{"compound": "amorphous InGaZnO4 generated with a cooling rate of 3 K/ps", "system": "In atom (bonded to 6 O; 3.66 Å from the defect) at interstitial H (charge +1; as a hydroxyl; nearest metals Zn at 2.3 Å, Zn at 2.4 Å, Zn at 2.5 Å, Ga at 2.6 Å and In at 2.9 Å)", "method": "HSE06 on r2SCAN geometries", "remark": "such values missed their lab check, which had only other elements; a learned potential made the glass; includes a lasting rearrangement of the glass", "quadrupole coupling C_Q of ¹¹⁵In [MHz]": 124}
{"compound": "intermetallic ScAl", "space_group": "Pm-3m", "system": "free-standing [100] NW (diameter 0.47 nm), 3 atoms per repeat, as Al2Sc", "method": "RPBE on rescaled r2SCAN geometries", "remark": "the relaxation wasn't fully converged", "largest atomic magnetic moment [μB]": 0.22, "lowest atomic magnetic moment (negative if opposed to the largest) [μB]": 0.02, "net sum of the atomic magnetic moments (per 3-atom cell) [μB]": 0.26}
{"compound": "ordered Hf0.5Zr0.5O2", "space_group": "Pc", "system": "Rh incorporated on the Hf sublattice, polar orthorhombic phase, Hf and Zr in alternate (001) planes, charge 0, spin 1/2, about C1 symmetry, nucleus: Zr with 7 O at 2.08 to 2.30 Å, 3.65 Å from the atom with the most spin", "method": "DD-PBE0 on HSE06 geometries", "remark": "not checked against measurements", "quadrupole coupling eQVzz/h of ⁹¹Zr [MHz]": 26.4}
{"compound": "single Ta atom adsorbed on Os(0001)", "method": "transition-state theory on RPBE with r2SCAN+rVV10's prefactor", "remark": "the same calculation in r2SCAN+rVV10 missed its lab check on barriers", "rate per path of hopping in the easiest direction (25 °C) [s⁻¹]": 760, "rate per path of hopping in the easiest direction (100 °C) [s⁻¹]": 61000, "rate per path of hopping in the easiest direction (250 °C) [s⁻¹]": 9.1e+06, "rate per path of hopping in the easiest direction (400 °C) [s⁻¹]": 1.5e+08}
{"compound": "CoAl", "space_group": "Pm-3m", "system": "Ar trapped at a vacancy of Co, Ar next to 8 Al and 6 Co", "method": "r2SCAN", "remark": "run without spin, though r2SCAN would give the crystal moments", "shortest Ar-Al distance [Å]": 2.57, "shortest Ar-Co distance [Å]": 2.90, "distance of Ar from the nearest ideal Co site (a vacated one) [Å]": 0.00}
{"compound": "clean (10-10) surface of AlN", "system": "C atom (bonded to O and Co) of intact adsorbed CoCp(CO)2, coverage 1.08 per nm²", "method": "PBEsol ΔSCF on r2SCAN+rVV10 geometries", "remark": "not checked against measurements; less sure, as electrons probably drifted into a level that the hole pulls down", "core-level C 1s binding-energy shift (relative to C bonded to O and Co in gaseous CoCp(CO)2) [eV]": -0.92}
{"compound": "silanol-terminated SiO2 (α-cristobalite, (101) face) with 4.9 single ≡Si–OH sites per nm²", "system": "C atom (in a molecule with no bond to the surface; bonded to H, 2 C and Ir; C-C 1.43 to 1.52 Å, C-Ir 2.12 Å; one of 4 alike) of intact adsorbed (1,5-cyclooctadiene)(ethylcyclopentadienyl)iridium, coverage 0.61 per nm²", "method": "PBEsol ΔSCF on r2SCAN+rVV10 geometries", "remark": "not checked against measurements", "core-level C 1s binding-energy shift (relative to C bonded to H, 2 C and Ir in gaseous Ir(EtCp)(cod), a mean over 4 such atoms) [eV]": 0.12}
{"compound": "BH2OC(CH3)(CHC(CH3)(O))* → BHOC(CH3)(CHC(CH3)(O))* + H* on Rh(211)", "method": "harmonic transition-state theory on rev-vdW-DF2", "remark": "this method missed its lab check on barriers; a lower, chelated state may have been missed", "log10 of the forward rate constant in s⁻¹ (200 °C)": 10.4, "log10 of the forward rate constant in s⁻¹ (300 °C)": 10.9, "log10 of the forward rate constant in s⁻¹ (400 °C)": 11.2}